DFT results

PBE+D3(BJ) predicts that an atomically thin sheet of TaS₂ (R3̄m) (5-layer) has a DOS at EF of 0.484 states/eV per atom.

RPBE predicts that a (110) film of HfC (about 10 Å thick, with S for the outermost C) (remark: doubtful) has a DOS at EF of 0.417 states/eV per atom.

GGA-PBEsol predicts that a (101̄0)-oriented surface of NiZnGa₂ (P3̄m1) (film thickness 6.7 Å) has a DOS at EF of 0.419 states/eV per atom.

RPBE predicts that a (010)-oriented surface of frohbergite (FeTe₂) (film thickness 12.5 Å) (remark: doubtful) has a DOS at EF of 0.550 states/eV per atom.

AM05 gives a (111)-oriented surface of body-centered cubic W (film thickness 10.1 Å) a DOS at EF of 0.640 states/eV per atom.

r2SCAN+D3(BJ)-ATM+SOC gives a (010)-oriented surface of ZrTa (Cmmm) (film thickness 14.3 Å) a DOS at EF of 1.458 states/eV per atom.

GGA-PBE gives a (11-20) film of MoN (about 7 Å thick, with V for the outermost Mo) a DOS at EF of 0.576 states/eV per atom, a near-EF spin polarization of 17.80 % and a maximum site-projected spin moment of 1.013 μ_B.

r²SCAN gives the (100) surface of β-tin-type InSb (I-4m2) (14.9 Å film) a DOS at EF of 0.457 states/eV per atom.

rev-vdW-DF2 predicts that a (0001)-oriented surface of Li₂AgGe (R3̄m) (film thickness 14.4 Å) has a DOS at EF of 0.149 states/eV per atom.

r²SCAN gives a (101̄0)-oriented surface of LuS (P6₃/mmc) (film thickness 18.8 Å) (remark: doubtful) a DOS at EF of 0.546 states/eV per atom.

LDA predicts that a (100)-oriented surface of TaNbSb₂ (Imm2) (film thickness 7.3 Å) has a DOS at EF of 0.789 states/eV per atom.

AM05 gives Ni₂AlAs (Pmn2₁) a DOS at EF of 0.351 states/eV per atom.

r²SCAN gives the (001) surface of Ni (Fm-3m) (21.1 Å film) (remark: doubtful) a DOS at EF of 1.203 states/eV per atom.

optB88-vdW predicts that a (110)-oriented surface of B2 CoFe (film thickness 16.1 Å) has a DOS at EF of 0.699 states/eV per atom, a near-EF spin polarization of -58.96 % and a maximum site-projected spin moment of 2.840 μ_B.

PBE+SOC predicts that a slab cut parallel to the (001) plane of TaSi₂ (≈8 Å thick, Si → Ge substitution at the outermost Si sites) has a DOS at EF of 0.610 states/eV per atom.

GGA-PBE gives Ag (Fm3̄m) a DOS at EF of 0.277 states/eV per atom and an average vF of 14.05 10⁵ m/s.

r²SCAN gives PtNiGeSi (Pmc21) a DOS at EF of 0.243 states/eV per atom.

PBE+D3(BJ) gives an atomically thin sheet of SbGaSe₂Te (R3m) (3-layer) a DOS at EF of 0.139 states/eV per atom.

LDA gives a (100)-oriented surface of MnP-type NiSi (film thickness 10.2 Å) a DOS at EF of 0.494 states/eV per atom.

GGA-PBEsol predicts that the (0001) surface of CdIn3 (P63/mmc) (13.5 Å film) (remark: doubtful) has a DOS at EF of 0.421 states/eV per atom.

GGA-PBEsol predicts that a (110)-oriented surface of B2 MgSc (film thickness 5.0 Å) (remark: doubtful) has a DOS at EF of 1.716 states/eV per atom.

r²SCAN gives Ni3Sn-type Mg₃Cd a DOS at EF of 0.340 states/eV per atom.

GGA-PBEsol gives ZrNb₂ (Fmmm) a DOS at EF of 1.593 states/eV per atom and an average vF of 4.003 10⁵ m/s.

LDA predicts that an atomically thin sheet of TaMoSe₄ (Cm) (1 layer thick) has a DOS at EF of 0.533 states/eV per atom.